crystal; space group; functional; remark; magnetization M [μ_B/atom]
hexagonal BaZnGe; P63/mmc; r2SCAN; -; 0.0
orthorhombic Rb2ZnH4; Pnma; r2SCAN; -; 0.0
cubic Zr6ZnSn; Fm-3m; r2SCAN; -; 0.0
Ag3HfTe4; P-43m; r2SCAN+rVV10; -; 0.0
orthorhombic CuPS; Pnma; r2SCAN; -; 0.0
La3BeSi3; Imm2; r2SCAN; the magnetic order is undecided; 0.0
orthorhombic TaIrSi; Pnma; r2SCAN; -; 0.0
trigonal SrMg2Bi2; P-3m1; r2SCAN+rVV10; -; 0.0
tetragonal MgPd4H4; I4/m; r2SCAN; -; 0.0
α-Sr2CrO4; I4/mmm; r2SCAN; -; 0.0
rhombohedral Ag6SbF12; R-3; r2SCAN; the magnetic order is undecided; 0.1